Simulation summary

r2SCAN run on AlSnFe [I4mm] finished: magnetic moment per atom = 0.33 μB per atom
HSE06 run on Pt6MnLi5 [Immm], ferromagnetic (001) sheets with alternating magnetization finished: magnetic moment per atom = 0.00 μB per atom